[r2SCAN+rVV10] rearranged hydroxyl-terminated (OH) hexagonal La2O3(0001) slab after HF adsorption at 0.8 molecules nm⁻², 1.20 nm² supercell (remark: a rebuilt layer, which a real surface needn't reach; from a provisional projection): ICOHP_avg(F–La) for introduced F bound to 4 La (the highest of them more than 0.6 Å above that F) = -2.08 eV, mean ICOBI per F–La bond for added F coordinated to 4 La and lying more than 0.6 Å below at least one of them = 0.23